First-principles data

At the r2SCAN level, Na2GeP2 (Ibam) shows an energy above hull of 33 meV/atom, a cohesive energy of 2.95 eV/atom and a density of 2.60 g/cm³.

According to r2SCAN, Hf3Ni12Ga (P4/mmm) has a resistivity times mean free path along worst axis of 57.0 ×10⁻¹⁶ Ω m² and a spin polarisation of current of 9 %.

According to r2SCAN+rVV10 shifted to the HSE06 gap, C4H2N5O6Rb (Pc) has a refractive index at long wavelengths of 1.77, an electronic permittivity of 3.12, a refractive index at 589 nm of 1.83, a birefringence at long wavelengths of 0.260, a birefringence at 589 nm of 0.274 and a Abbe number of 16.

According to r2SCAN, the 119Sn Mössbauer parameters of MgSnO3 (I4/mcm) has an isomer shift against CaSnO3 or SnO2 (Sn) of -0.04 mm/s, a quadrupole splitting (Sn) of 0.49 mm/s, a field gradient Vzz (Sn) of -5.97 ×10²¹ V/m² and a field gradient's asymmetry (Sn) of 0.00.

According to r2SCAN+U, MgZnNiF6 (P-31c) has a distance to the next valence band of its spin of 0.00 eV.

According to r2SCAN+U+rVV10, V3Si2O5(OH)4 (P31m) has an electron mass (in the ab plane) of 0.51 m_e and an electron mass (along c) of 0.66 m_e.

According to r2SCAN+U, Mg2CrWO6 (P1) has a nearest neighbours (W–O) of 1.89 Å, a nearest neighbours (Cr–O) of 1.97 Å and a nearest neighbours (Mg–O) of 2.00 Å.

At the r2SCAN level, BeInPO4 (Pna21) shows a volume of 13 Å³ per atom.

At the r2SCAN level, TaPd5Pt2 (Pbam) shows an interband ε2 (0.5 eV) of 70, an interband ε2 (0.75 eV) of 65, an interband ε2 (1 eV) of 62, an interband ε2 (1.25 eV) of 56, an interband ε2 (1.5 eV) of 46 and an interband ε2 (2 eV) of 32.

According to r2SCAN+rVV10, C4H6Ag2F6O7S2 (P-1) has a bulk over shear modulus of 2.71, a longitudinal sound speed of 2.95 km/s, a transverse sound speed of 1.47 km/s, a mean sound speed of 1.65 km/s, a Debye temperature of 220 K and a minimum lattice thermal conductivity of 0.66 W/(m K).

At the r2SCAN level, the 119Sn Mössbauer parameters of FeSnSbO6 (P42nm) shows an isomer shift against CaSnO3 or SnO2 (Sn) of 0.06 mm/s, a quadrupole splitting (Sn) of -0.46 mm/s, a field gradient Vzz (Sn) of 5.00 ×10²¹ V/m² and a field gradient's asymmetry (Sn) of 0.81.

According to r2SCAN, Sc4Cu3Al (P4/mmm) has an interband ε2 (0.5 eV) of 71, an interband ε2 (0.75 eV) of 24, an interband ε2 (1 eV) of 13, an interband ε2 (1.25 eV) of 12, an interband ε2 (1.5 eV) of 12 and an interband ε2 (2 eV) of 11.

According to r2SCAN, SrGdFe4C4 (P4/mmm) has a mean interband ε2 from 800 to 2500 nm of 27.

According to r2SCAN, Cu2InAlS4 (I-42m) has an electron density of states mass of 0.21 m_e, an effective density of conduction states at 300 K of 2.4e+18 per cm³, a distance to the next conduction band of 1.25 eV, a hole mass of 1.0 m_e, a hole density of states mass of 2.0 m_e and an effective density of valence states at 300 K of 7e+19 per cm³.

At the r2SCAN+U level, Ra2CuMn(P2O7)2 (P1) shows a calculated least direct gap of 0.69 eV and a calculated band gap with spin-orbit coupling of 0.67 eV.

At the r2SCAN+rVV10 level, Ba2GeN (Pnma) shows an elastic constant (C11) of 45.8 GPa, an elastic constant (C12) of 20.8 GPa, an elastic constant (C13) of 29.4 GPa, an elastic constant (C22) of 96.3 GPa, an elastic constant (C23) of 20.8 GPa and an elastic constant (C33) of 85.5 GPa.

According to r2SCAN, SrSc2Pd3 (P4/mmm) has a mean Bader basin volume (Sr) of 19.1 Å³, a mean Bader basin volume (Sc) of 10.9 Å³ and a mean Bader basin volume (Pd) of 26.7 Å³.

According to r2SCAN, ordered Zr0.5Ti0.5As (P63mc) has a volume of 19 Å³ per atom.

At the r2SCAN shifted to the HSE06 gap level, Cs4BaP6O18 (P31c) shows a refractive index at 589 nm (across c) of 1.58 and a refractive index at 589 nm (along c) of 1.55.

According to r2SCAN+rVV10, La4AsN2Te2 (C2/m) has a mean electron mass of 4.50 electron masses.

At the r2SCAN level, Ba2PtAg3In4 (P-4m2) shows a states at the Fermi level of 0.55 per eV per atom.

According to r2SCAN, NaAlCr2O8 (C2/m) has a mean Bader charge (Na) of 0.91 e, a mean Bader charge (Al) of 2.61 e, a mean Bader charge (Cr) of 2.23 e and a mean Bader charge (O) of -1.00 e.

At the r2SCAN level, CoB (Pnma) shows an absorption of a small sphere in water (400 to 700 nm) of 16 μm²/μm³ and an absorption of a small sphere in water (700 to 1350 nm) of 2.9 μm²/μm³.

At the r2SCAN level, Y2Ru2CP2 (C2/m) shows an interband ε2 (3 eV) of 12 and an interband ε2 (5 eV) of 9.1.

At the r2SCAN level, Hf4MoS (C2/m) shows a reflectance (450 nm) of 50 %, a reflectance (550 nm) of 54 %, a reflectance (633 nm) of 53 % and a reflectance (650 nm) of 53 %.

According to r2SCAN, Ra2CuWO6 (I4/mmm) has a volume of 14 Å³ per atom.

According to r2SCAN, wurtzite-stannite Cu2HgGeS4 (Pmn21) has a hole mass (along a) of 0.68 m_e, a hole mass (along b) of 1.4 m_e and a hole mass (along c) of 1.7 m_e.

At the r2SCAN level, HfNbMo2 (Fm-3m) shows a colour CIELAB (L*) of 76, a colour CIELAB (a*) of 3, a colour CIELAB (b*) of 1 and a colour CIELAB (C*) of 3.

According to r2SCAN+rVV10, RhCl4F6 (P21/c) has a net moment of 0.0 μB per atom.

At the r2SCAN+rVV10 level, Fr2Mg2Te3 (C2/m) shows a distance to the next valence band of 0.38 eV.

At the r2SCAN level, Au2ZrGe (P4/mmm) shows a shear modulus of 39.3 GPa, a Young's modulus of 107 GPa, a Poisson ratio of 0.37, a density of 12.6 g/cm³, a hydrostatic bulk modulus of 130 GPa and a universal anisotropy index of 1.8.

According to r2SCAN, LaIr2Sb2 (P4/nmm) has a Curie temperature of 148 K, a mean field temperature of 256 K, a Curie Weiss temperature of 256 K and a magnon bandwidth of 554 meV.